DFT (PBEsol) gives ScGaAl$_2$O$_6$ in #146 (R3 atomic arrangement with 38% mixed pairs) a ΔE relative to the R3 ordered structure (100% unlike pairs) of 1.806 meV per atom. DFT (PBEsol) gives hafnium titanate in #65 an energy difference ΔE with respect to the P4/mmm phase of -123.9 meV per atom. DFT (r2SCAN) predicts that ScVNb$_2$O$_8$ in #21 (constrained to the ScAlNb$_2$O$_8$ lattice) has a mean nearest-neighbour distance of 1.968 Å and an average distance from the V site to its 6 nearest neighbors of 1.994 Å. Experimentally, Sr2MnO4 (I4/mmm) has an ordered moment of 2.42 μB (K2NiF4 type, for Mn, along c, neutron diffraction). hybrid DFT (HSE06) gives Ruddlesden-Popper Sr$_2$MnO$_4$ a max. atomic spin moment m$_s$ of 2.553 Bohr magnetons. DFT (PBE) predicts that Ge$_3$Si$_3$N$_8$ in #174 has a wavenumber of the lowest-lying optical phonon at the Brillouin zone centre (negative if imaginary) of 137.0 cm⁻¹, an average electronic part of the relative permittivity of 4.727, a directionally averaged long-wavelength refractive index of 2.174 and an optical birefringence (extraordinary minus ordinary) of 0.018. SevenNet-0+D3(BJ) (machine-learned potential) predicts that LaY$_2$LuO$_6$ in #156 (+4.5% [0001] uniaxial strain, lateral dimensions fixed) has an E$_{strain}$ of 13.21 meV per atom and a σ (uniaxial, tension positive) of 6.578 GPa. DFT (PBE) gives cesium strontium bromide in #1 (under an applied pressure of 4 GPa) a conduction-band effective mass of 0.35 mₑ. DFT (PBE) predicts that TiV$_4$Si$_3$ in #140 has an average volume per atom of 13.4 Å³/atom. HSE06@PBE gives Na2O in Fm-3m (+2.4% biaxial strain in the (110) plane, other dimensions held) a calculated energy band gap of 3.28 eV. DFT (PBE) gives Mn$_6$FeCu in #200 (remark: doubtful) a formation energy of 0.12 eV per atom. DFT (PBE) gives Li$_2$TaNbO$_6$ in #146 (applied [0001]–[1-100] shear of +2.4%) an E$_{strain}$ of 0.306 meV per atom and a tangential stress of 0.347 GPa. PBE0@PBE predicts that an isolated sheet of PbSnO$_2$ (in-plane ε$_{xx}$ = ε$_{yy}$ = +1%) has a calculated E$_g$ (direct) of 4.026 eV. DFT (PBEsol) gives Ge5SiN8 in Pm (-0.5% uniaxial strain along [010]) an average volume per atom of 12.0 Å³/atom. DFT (PBE) gives TiCoCuAl in P4mm an average volume per atom of 13.2 Å³/atom. DFT (PBEsol) predicts that Pt3NiAl4 in R3 has a formation energy of -0.95 eV per atom. CHGNet 0.3.0 (machine-learned potential) gives Cr$_4$MnFeB$_4$ in #83 (under uniaxial strain of -0.75% in the [001] direction) an average volume per atom of 8.8 Å³/atom.